Calculated properties

- Ni3Fe2Mn (P4/mmm): rSCAN net moment 1.8 μB/atom
- In3Al2As2Sb3 (Imm2), -0.75% biaxial strain in the (001) plane: PBE theoretical band gap 0.0 eV
- PdPt3GeSi3 (Pm), under biaxial strain of -1.5% in the (100) plane: vdW-DF2 density of states within about 0.2 eV of the Fermi level 0.296 states/eV per atom, energy relative to the unstrained cell 3.402 meV/atom, mean in-plane stress, positive in tension -2.281 GPa
- Ag2SbPS4 (C2/m): PET-OMAD-S (machine-learned potential) energy of formation -0.1 eV/atom
- SbS2F (P42/mmc): SevenNet-0 (machine-learned potential) lowest optical phonon at the zone centre (negative if imaginary) -303.6 cm⁻¹
- ordered Al1.5Ga0.5O3 (Cm), under biaxial strain of +3% in the (010) plane: r2SCAN energy relative to the unstrained cell 22.89 meV/atom, mean in-plane stress, positive in tension 12.12 GPa
- MgBe2As2 (P-3m1): LDA static permittivity 18
- VMoCl6 (P-31m): r2SCAN largest spin moment on one atom 1.916 μB
- CuAl (R-3m): PBE density of states within about 0.2 eV of the Fermi level 0.333 states/eV per atom
- NbScO4 (P-4m2): PBE (remark: doubtful) mean electron mass 0.63 m_e
- AlRu2Nb (P4/mmm): r2SCAN density of states within about 0.2 eV of the Fermi level 0.272 states/eV per atom
- Mo3W2Al (Pm), under biaxial strain of +1% in the (100) plane: r2SCAN lattice constant a 2.714 Å, lattice constant b 4.492 Å, lattice constant c 7.781 Å, density 11.95 g/cm³, mean distance to the nearest neighbour 2.709 Å, shortest distance from Mo to its first shell of neighbours 2.706 Å